crystal & space group & case & theory & d_min(Ta–Ta) [Å] & closest Ta···Ir contact [Å] & d_min(Ir–Ir) [Å] \\
\hline
Ir & Fm-3m & random substitution of iridium by tantalum, 12.0 per 100 lattice sites & PBEsol & 2.75 & 2.60 & 2.64 \\